Computed values

Calculations on an inhibitor layer of bis(dimethylamino)dimethylsilane (bound by SiMe2(NMe2)2 + H* → SiC4H12N* + C2H7N) on non-crystalline Ta2O5 with 4.7 surface OH groups per square nanometer (A = 1.27 nm² per cell) with ωB97M-V//r²SCAN+rVV10 (remark: r2SCAN+rVV10 missed its lab check on layers' densities and losses; one patch of a glass that a learned potential made; the slab has a lower form) yield an areal density at saturation (limit: no sites left, or further molecules bound more than 1.0 eV less strongly than the first) of 3.1 molecules per nm². With rev-vdW-DF2, we obtain for loss of one H atom from adsorbed AlH(CH3) to the surface, forming Al(CH3)* and H*, on Al-terminated Al3Ta(110) (remark: this method puts whole depositions too far uphill) a reaction energy for separately adsorbed reactants and products of 0.66 eV. With r²SCAN+rVV10, we obtain for one Zn atom on free-standing monolayer 1H-MoS2 with two neighbouring S vacancies in the upper face (where it lands from above, in a periodic sheet of 79 atoms) a top filled electronic level, measured from the vacuum level on the side where the atom sits of -5.49 eV and an energy of the lowest unoccupied state referenced to the atom-side vacuum level of -4.90 eV. With rev-vdW-DF2 with spin-orbit coupling, we obtain for a 4-layer stack of MoSi2N4 in AbBcBbA BcCaCcB AbBcBbA BcCaCcB stacking (site order: bottom to top, uppercase = anion) (remark: not checked against measurements) an energy of the valence band top at the Gamma point measured from the vacuum level above of -5.406 eV, a fraction of the VBM state localized on layer 1 from the bottom of 9 %, a fraction of the VBM state localized on layer 2 from the bottom of 10 %, a fraction of the VBM state localized on layer 3 from the bottom of 76 %, a fraction of the VBM state localized on layer 4 from the bottom of 5 % and a K-point conduction-band minimum (CBM) measured from the upper-surface vacuum level of -3.837 eV. With optB88-vdW//r²SCAN+rVV10, we obtain for the reaction Si-H* + Hf(NMe2)4 → Si-NMe2* + HfH(NMe2)3 (Hf(NMe2)4 = tetrakis(dimethylamido)hafnium) on 4H-SiC(0001):H (one Si–H bond per topmost Si) (A = 0.98 nm² per cell) (remark: not checked against measurements; on the hexagonally stacked one of this polytype's two terraces) an overall reaction energy, separated reactants to separated products of 0.82 eV. With DLPNO-CCSD(T)/CBS//B3LYP-D4 plus ωB97M-V/SMD solvation, we obtain for the aqueous cleavage of the B-O bond of B(OH)2-OPO(OH)2 (a cluster model of borophosphosilicate glass) by F⁻ (explicit solvation by 3 further H2O, 1 mol dm⁻³ etchant, by an associative mechanism) (remark: this method missed its lab check) an overall free-energy barrier ΔG‡ (25 °C, largest climb from the reactants or any earlier minimum) of 32.6 kJ mol⁻¹ and a common logarithm of the transition-state theory (TST) rate per bond per second in 1 molar etchant at 25 °C of 7.1. Calculations on Al_Li-V_Li pair in LiAl [Fd-3m, cubic] with RPBE + transition-state theory with r²SCAN vibrations (remark: the same calculation in r2SCAN missed its lab check on diffusion in compounds) yield a log10(D_defect / cm² s⁻¹) at 300 °C of -4.8. With r²SCAN with HSE06 band edges, we obtain for a Pb_Al center in wurtzite AlN [P63mc, hexagonal] (remark: such peaks were too low in GaN; this method missed its lab check on levels) an emission maximum assuming radiative hole capture by a center of charge 0 of 2.53 eV. Calculations on interstitial C at the asymmetric 31° grain boundary (-5 -3 4)/(-3 2 1) in θ-CuAl2 (site ranked 3 of 95 from the most stable by a learned potential, 0.91 solute atoms per nm²) with RPBE (remark: not checked against measurements) yield a segregation energy ΔE_seg from the energetically preferred site in bulk CuAl2 (negative = attractive) of -0.32 eV. Calculations on TiI4 adsorbate on a bare α-Al2O3(0001) slab (molecular adsorbate, areal density 0.73 nm⁻²) with rev-vdW-DF2//r²SCAN+rVV10 (remark: not checked against measurements; partly dissociated, with a bond stretched by over 18%; at best metastable, as a reacted form is lower in r2SCAN+rVV10) yield a binding energy to the surface (negative if bound) of -2.84 eV. With PBE0-D3(BJ) on r²SCAN+rVV10 geometries, we obtain for the reaction Ge-O + H2O → Ge-OH + H-O of one molecule with one Ge-O bond in amorphous GeO2 (at the bond with the lowest transition state found) (remark: barely checked against measurements; a learned potential made the glass; probably about 0.2 eV too low, to judge by coupled cluster on molecules) a ΔE‡ relative to the molecule's lowest minimum beside the bond of 0.59 eV. Calculations on Pca2₁ ZrO2 with 6.25% Y on cation sites and 3.12% F on anion sites (fully relaxed, one Zr30Y2O62F2 SQS, uniform shift-across (SA) switching path through Pbcm, O passing through the cation planes) with DFT-PBEsol (remark: the same calculation in r2SCAN+rVV10 missed its lab check; real films switch at far lower fields) yield an Ec (intrinsic, max. path slope, forward) of 14.3 MV/cm and an intrinsic Ec from the steepest slope of the path (backward) of 14.3 MV/cm. With r²SCAN with HSE06 band edges, we obtain for a Sb_Y center in cubic Y2O3 [Ia-3, cubic] (8a site, CN = 6 (O), d_avg = 2.28 Å) an E_ZPL (electron capture, initial charge +1) of 2.92 eV, a relaxation energy for electron capture in charge state +1 of 1.19 eV, an average phonon energy ⟨ħω⟩ for electron trapping at a defect of charge +1 of 55 meV, a lower-bound Huang-Rhys factor for capture of an electron by the defect with charge +1 of 21.6, a classical nonradiative multiphonon (NMP) barrier for electron capture in charge state +1 of 0.62 eV and a luminescence band width at room temperature for capture of an electron by the defect with charge +1 of 0.68 eV. With scalar-relativistic MP2, we obtain for the W–Tl pair (neutral atoms, isolated) (lowest electronic state found, relative to the separated-atom limit) (remark: not checked against measurements) an E_int at R = 0.9 Å of 545.5 eV, an E_int at R = 1 Å of 337.7 eV and an E_int at R = 1.1 Å of 214.7 eV. With harmonic transition-state theory on r²SCAN+rVV10//rev-vdW-DF2, we obtain for SiN(C(CH3)(NCH3))(CH3)* + I* formation from SiIN(C(CH3)(NCH3))(CH3)* on (110)-oriented, Ru/Si-terminated RuSi in its CsCl-type phase (remark: the same calculation in rev-vdW-DF2 missed its lab check on barriers; the surface itself rearranges) a log10 of the forward rate constant in s⁻¹ at 200 °C of 8.1, a log10 of the forward rate constant in s⁻¹ at 300 °C of 8.9, a log10 of the forward rate constant in s⁻¹ at 400 °C of 9.4 and a log10 of the reverse rate constant in s⁻¹ at 300 °C, per site at unit coverages of 9.7. With r²SCAN with a full core hole, we obtain for an O atom (neighbours Ga at 1.95 Å (which has 4 O), In at 2.10 Å (6 O), In at 2.12 Å (6 O); 3.27 Å from the defect) at an O vacancy (charge 0; the missing O was bonded to 1 Ga and 2 Zn; nearest metals Ga at 1.6 Å, Zn at 1.7 Å, Zn at 1.7 Å, Zn at 3.0 Å and Zn at 3.2 Å) in amorphous In-Ga-Zn oxide (In:Ga:Zn = 5:1:3) (1 eV broadening, energy scale calibrated to ZnO's measured peak) (remark: such values missed their lab check; a learned potential made the glass) an O K-edge XANES onset energy at σ = 0.25 Mb of 531.63 eV, an intensity-weighted mean energy of the O K-edge absorption (528–548 eV) of 538.59 eV, an energy of the 1st of 3 peaks in the oxygen K-edge X-ray absorption spectrum of 533.1 eV, an O K-edge NEXAFS peak energy (2nd peak out of 3) of 538.1 eV and an energy position of peak 3 of 3 in the O K-edge absorption spectrum of 545.5 eV. With hybrid DFT (HSE06), we obtain for F on O's site next to N on O's site in monoclinic HfO2 [P21/c] (in its lowest form at each charge) (remark: not checked against measurements) a ΔE^f (q = 0, hydrostatic, ΔV/V0 = -1.5%) of 41 meV, a ΔE^f (q = 0, hydrostatic, ΔV/V0 = +1.5%) of -34 meV, a formation energy at -2% (001) biaxial strain relative to the unstrained crystal, q = 0 of 75 meV, a formation energy at +2% (001) biaxial strain relative to the unstrained crystal, q = 0 of -72 meV, a change in defect formation energy at -1% strain under uniaxial stress along [100], charge state 0 of 24 meV and a change in defect formation energy at +1% strain under uniaxial stress along [100], charge state 0 of -24 meV. Calculations on the gas-phase protolysis MoCl4 + (CH3)2NNH2 → Mo(CH3N(CH3)NH)Cl3 + HCl with transition-state theory with Eckart tunneling on PW6B95-D3(BJ)//ωB97X-D3(BJ) (remark: the same calculation in ωB97M-V missed its lab check on rates; overstated, as the saddle lies below the reactants) yield a log₁₀[k∞(100 °C)/(cm³ molec⁻¹ s⁻¹)] of -12.1, a log₁₀[k∞(200 °C)/(cm³ molec⁻¹ s⁻¹)] of -12.7, a log₁₀[k∞(300 °C)/(cm³ molec⁻¹ s⁻¹)] of -13.1 and a log₁₀[k∞(400 °C)/(cm³ molec⁻¹ s⁻¹)] of -13.3. With scalar-relativistic r²SCAN, we obtain for the Li–W pair (neutral atoms, isolated) (different orbitals for different spins, lowest state found) a ⟨S^2⟩ at 0.9 Å separation of 0.76, a ⟨S^2⟩ at 1 Å separation of 0.76, a ⟨S^2⟩ at 1.1 Å separation of 0.76, a ⟨S^2⟩ at 1.2 Å separation of 0.77, a ⟨S^2⟩ at 1.3 Å separation of 0.79 and a ⟨S^2⟩ at 1.4 Å separation of 0.82. With r²SCAN+rVV10, we obtain for antipolar orthorhombic (Pbca) Hf0.5Zr0.5O2 with In on 3.12% of the cation sites and Ta on 3.12% of the cation sites (stress-free, one quasi-random Hf15Zr15InTaO64 cell) (remark: not checked against measurements) a short lattice constant of the pseudocubic cell of 5.010 angstrom, an intermediate pseudocubic lattice parameter of 5.065 angstrom and a largest of the three pseudocubic cell lengths of 5.236 angstrom. With r²SCAN+rVV10//rev-vdW-DF2, we obtain for SiHI* → SiH* + I* on Si-terminated TiSi(210) (b < c < a) (remark: not checked against measurements) a reaction energy for separately adsorbed reactants and products of 0.15 eV. With DFT-PBEsol, we obtain for Si_Hf in an MIM capacitor (monoclinic HfO2(010) dielectric, Mo(110) electrodes, 5.6 extra O/nm²) (site in the monoclinic-phase HfO2 film with 7 O bonds, 3.1 Å from the electrode's outermost plane at interface 1, 9.4×10¹³ cm⁻²) (remark: one site in one model; includes another atom's leaving its site; not checked against measurements) a formation energy ΔE_form at μe = electrode Fermi energy (reference phases: Si and HCP Hf) of 3.51 eV. Calculations on trichloro(cyclopentadienyl)hafnium adsorbed on native oxide of molybdenum, modeled as amorphous MoO3 with 4.1 OH per nm² (A = 1.46 nm² per cell) with transition-state theory on rev-vdW-DF2//r²SCAN+rVV10 (remark: not checked against measurements; one patch of a glass that a learned potential made) yield an activation energy of non-dissociative desorption at 250 °C (Arrhenius) of 0.83 eV, a log10(k_des/s⁻¹) for molecular desorption at 150 °C of 8.2, a log10(k_des/s⁻¹) for molecular desorption at 250 °C of 10.2, a log10(k_des/s⁻¹) for molecular desorption at 350 °C of 11.4 and a log10(k_des/s⁻¹) for molecular desorption at 450 °C of 12.3. Calculations on an O atom (bonded to 1 In, 1 Ga and 2 Zn; 3.08 Å from the defect) at an O vacancy (charge +2; the missing O was bonded to 2 In, 1 Ga and 1 Zn; nearest metals Ga at 2.0 Å, In at 2.1 Å, In at 2.5 Å, Zn at 2.6 Å and Zn at 3.2 Å) in amorphous InGaZnO_x (In/Ga/Zn molar ratio 4/2/3) with LAK on r²SCAN geometries (remark: such values missed their lab check; a learned potential made the glass) yield a ¹⁷O quadrupole coupling constant (C_Q) of 2.96 MHz.